| formula | symmetry | case | method | remark | E_surf [J/m^2] |
|---|---|---|---|---|---|
| monoclinic SrSbO2Cl(110) slab | P2_1/m | 10.5 Å film | WC | doubtful: it includes the strain energy of another functional's geometry | 0.47 |
| Mg3Se2Te | Cc | (010) surface, 13.0 Å film | PBEsol | - | 0.42 |
| CaBe2Ge2-type ThCo2P2(100) slab | - | 8.0 Å film | LDA | doubtful: it includes the strain energy of another functional's geometry | 1.83 |
| monoclinic GaAl2P2Sb(010) slab | Cm | 4.0 Å film | HSE12s+SOC | doubtful: it includes the strain energy of another functional's geometry | 0.60 |
| BaTiPt | P4/nmm | (101) surface, 11.6 Å film | PBEsol | - | 1.08 |
| orthorhombic URuB4(010) slab | Cmmm | 4.7 Å film | r2SCAN | - | 2.92 |
| tetragonal Ag3Cu7(110) slab | P4/mmm | 8.0 Å film | PET-MAD-S 1.6 (machine-learned potential) | - | 1.38 |
| tetragonal Cu3SbTe4(100) slab | I-42m | 6.0 Å film | HISS | doubtful: it includes the strain energy of another functional's geometry | 0.56 |